r2SCAN+rVV10 gives the hexagonal ordered NiW0.5Mo0.5Se2Cl2 (0001) surface (P-6m2, No. 187) a surface formation energy of 0.16 J/m^2.
r2SCAN+rVV10 predicts that the orthorhombic Zr3SeS5 (010) surface (Pmn2_1, No. 31) (another cut of the same face) has a surface formation energy of 0.34 J/m^2.